Calculated properties

When Mo2Co3Rh3 (space group Pm) is calculated with r2SCAN (remark: doubtful: it includes the strain energy of another functional's geometry), the enthalpy of mixing ΔH_mix from the P63/mmc end members MoCo3 and MoRh3 is -0.360 meV/atom.